Computed values

At the transition-state theory on HSE06-D3(BJ)//r2SCAN+rVV10 level, bis(1-dimethylamino-2-propoxo)nickel adsorbed on a full inhibitor layer of (dimethylamino)trimethylsilane (bound by SiMe3(NMe2) + H* → SiC3H9* + C2H7N; 0.7 per nm²) on methylated amorphous SiO2 (a model of SiOCH), with 2.8 Si-CH3 and 1.4 OH per nm² (1.45 nm² cell) (remark: not checked against measurements; one patch of a glass that a learned potential made; the slab may have a lower form; with estimated vibrations) shows an Arrhenius Ea for molecular desorption at 250 °C of 0.86 eV, a 150 °C rate constant for desorption as the intact molecule, as log10(k/s⁻¹) of 8.7, a 250 °C rate constant for desorption as the intact molecule, as log10(k/s⁻¹) of 10.7 and a 350 °C rate constant for desorption as the intact molecule, as log10(k/s⁻¹) of 12.0.

According to transition-state theory on optB88-vdW//r2SCAN+rVV10, TiI4 adsorbed on a full inhibitor layer of aniline (bound by aniline → C6H6N* + ½ H2; 4.5 per nm²), less one molecule per cell, on pristine TiN(100) (1.78 nm² cell) (remark: not checked against measurements; with estimated vibrations) has an Arrhenius Ea for molecular desorption at 400 °C of 0.69 eV, a 250 °C rate constant for desorption as the intact molecule, as log10(k/s⁻¹) of 10.7, a 400 °C rate constant for desorption as the intact molecule, as log10(k/s⁻¹) of 12.2 and a 550 °C rate constant for desorption as the intact molecule, as log10(k/s⁻¹) of 13.1.

According to transition-state theory on optB88-vdW//r2SCAN+rVV10, H2O adsorbed on a full inhibitor layer of 1-hexyne (bound by BuCCH + OH* → C6H9* + H2O; 5.0 per nm²) on OH-terminated amorphous HfO₂ (6.7 OH nm⁻²) (1.19 nm² cell) (remark: r2SCAN+rVV10 missed its lab check on layers' densities and losses; one patch of a glass that a learned potential made; the reference surface relaxed to a lower form) has an Arrhenius Ea for molecular desorption at 250 °C of 0.79 eV, a 150 °C rate constant for desorption as the intact molecule, as log10(k/s⁻¹) of 7.3, a 250 °C rate constant for desorption as the intact molecule, as log10(k/s⁻¹) of 9.1, a 350 °C rate constant for desorption as the intact molecule, as log10(k/s⁻¹) of 10.3 and a 450 °C rate constant for desorption as the intact molecule, as log10(k/s⁻¹) of 11.1.

According to transition-state theory on r2SCAN+rVV10, HfCl4 adsorbed on a full inhibitor layer of phenol (bound by phenol → C6H5O* + ½ H2; 2.7 per nm²), less one molecule per cell, on bare (110) face of tungsten (1.48 nm² cell) (remark: not checked against measurements; with estimated vibrations) has an Arrhenius Ea for molecular desorption at 250 °C of 2.67 eV, a log10 of the pre-exponential factor for molecular desorption in s⁻¹ at 250 °C of 18.3, a 150 °C rate constant for desorption as the intact molecule, as log10(k/s⁻¹) of -13.4, a 250 °C rate constant for desorption as the intact molecule, as log10(k/s⁻¹) of -7.4 and a 350 °C rate constant for desorption as the intact molecule, as log10(k/s⁻¹) of -3.3.

At the transition-state theory on rev-vdW-DF2//r2SCAN+rVV10 level, tetrakis(dimethylamido)hafnium adsorbed on Ru(0001) at full monolayer H* coverage on fcc sites (1.01 nm² cell) (remark: not checked against measurements; another reaction may be faster) shows an Arrhenius Ea for molecular desorption at 250 °C of 0.82 eV, a 150 °C rate constant for desorption as the intact molecule, as log10(k/s⁻¹) of 10.4 and a 250 °C rate constant for desorption as the intact molecule, as log10(k/s⁻¹) of 12.3.

According to transition-state theory on rev-vdW-DF2//r2SCAN+rVV10, Si(NCO)4 adsorbed on a full inhibitor layer of aniline (bound by aniline → C6H6N* + ½ H2; 2.6 per nm²) on bare (110) face of molybdenum (1.54 nm² cell) (remark: not checked against measurements; with estimated vibrations) has an Arrhenius Ea for molecular desorption at 250 °C of 0.53 eV, a 150 °C rate constant for desorption as the intact molecule, as log10(k/s⁻¹) of 11.4 and a 250 °C rate constant for desorption as the intact molecule, as log10(k/s⁻¹) of 12.6.